DFT results

Sn₂MgF₆ (Pmn2₁, no. 31) / DFT-r2SCAN / calculated band gap 4.7 eV
NiSc₆Te₂ (P6̄2m, no. 189) / DFT-PBE / formation energy -0.7 eV/atom